{"formula": "rhombohedral AgMgCl3", "sg": "R-3, #148", "case": "(0001) biaxial strain, ε = +1.5%", "xc": "HSE06+BSE", "ground-state direct-exciton binding energy [eV]": 0.639, "EX (lowest bright state) [eV]": 4.052, "BSE refractive index at 589 nm": 1.947}
{"formula": "In4GaAs4Sb", "sg": "R3m", "xc": "r2SCAN+D3(BJ)", "formation energy per atom [eV per atom]": -0.3}
{"formula": "orthorhombic AgPdO2", "sg": "Pmmm, #47", "case": "(001) biaxial strain, ε = +1%", "xc": "MACE-MPA-0 (machine-learned potential)", "remark": "without LO-TO splitting", "highest-frequency Γ mode without LO–TO splitting [1/cm]": 463}
{"formula": "monoclinic NbYO4", "sg": "P2/c, #13", "case": "external pressure of 2.5 GPa", "xc": "r2SCAN", "distance from O to its farthest first-shell neighbor [angstrom]": 1.956, "volume change [%]": -1.522}
{"formula": "hexagonal Rh3Pd", "sg": "P-6m2, #187", "xc": "HSE06", "average DOS within approximately ±0.2 eV of the Fermi level [states/eV per atom]": 1.308, "average Fermi velocity [10⁵ m/s]": 3.886}
{"formula": "orthorhombic ScSeCl", "sg": "Pmmn, #59", "xc": "r2SCAN+D3(BJ)", "a [angstrom]": 3.741, "cell parameter along the b axis [angstrom]": 5.343, "c-axis length [angstrom]": 7.391, "D_calc [g/cm³]": 3.583, "average nearest-neighbor distance [angstrom]": 2.562}
{"formula": "cubic Ti3MgN", "sg": "Pm-3m, #221", "xc": "HSE06", "average DOS within approximately ±0.2 eV of the Fermi level [states/eV per atom]": 0.464}
{"formula": "tetragonal AlFeVMo", "sg": "P4mm, #99", "xc": "r2SCAN", "remark": "doubtful", "D_calc [g/cm³]": 6.834, "average nearest-neighbor distance [angstrom]": 2.598, "a [angstrom]": 3.116, "c-axis length [angstrom]": 5.748, "mean V-site bond distance (CN = 14) [angstrom]": 2.811}